a test of r2SCAN+U+rVV10's magnetic order (no splitting calculated) run on orthorhombic VF4 (vanadium tetrafluoride) [Fdd2, orthorhombic] finished: HSE06 mean altermagnetic band splitting = 0.000 eV
DFT-r2SCAN run on Hf2NiGa8 [P4/mmm] finished: ρ = 9.07 g/cc, energy relative to competing phases = 30 meV atom⁻¹, E_coh = 4.01 eV/atom, D(EF) = 0.28 per eV per atom
PBE+U run on γ-sodium ferrite finished: ρ = 3.19 g/cc [measured: NaFeO2 (phase not stated): density 4.05 g/cm³]
DFT-r2SCAN run on orthorhombic BiLu3O6 [Cmc21, orthorhombic] finished: magnetic moment per atom = 0.00 μB/atom
DFT-r2SCAN run on hexagonal Al3RuNi2Th3 [P-62m, hexagonal] finished: formation energy = -0.61 eV/atom
DFT-r2SCAN run on hexagonal ErSmCl6 [P-6, hexagonal] finished: V/N = 24.2 A^3/atom
DFT-PBEsol run on hexagonal Cu3MgCa2 [P63/mmc, hexagonal] finished: V/N = 18.8 A^3/atom
r2SCAN+U+rVV10 run on monoclinic ordered K0.5Li0.5MnO2 [C2/m, monoclinic] finished: V/N = 10.9 A^3/atom